[LAK on r2SCAN geometries] a-InGaZnO₄ at a low density of 5.53 g/cm³, O atom (bonded to 3 In and 1 Zn; 2.88 Å from the defect) at an O vacancy holding one H (charge -1; as H on metal; the missing O was bonded to 3 In and 1 Ga; nearest metals Ga at 2.0 Å, In at 2.2 Å, In at 2.3 Å, In at 2.7 Å and In at 3.0 Å) (remark: such values missed their lab check; a learned potential made the glass; metals trap two of the electrons, and in HSE06 such forms are almost never as stable as charge +1): quadrupole coupling C_Q of ¹⁷O = 1.33 MHz